Calculated properties

We ran the study of adsorption in HSE06 (starting from r2SCAN's structures) on a (001)-oriented surface of černýite (CdCu2S4Sn) (slab: large) and found that its adsorption energy of S by HSE06 is 1.34 eV.